Formula	Space group	Method	Bulk modulus B_0 [GPa]
Ca3Ti2O7	Cmc21	r²SCAN+rVV10	164
Sc₂UO₆	P321, no. 150	r2SCAN	155
CeHf₃O₈	P1̄, no. 2	r2SCAN	130
Ca₄Bi₆O₁₃	Amm2, no. 38	r2SCAN	64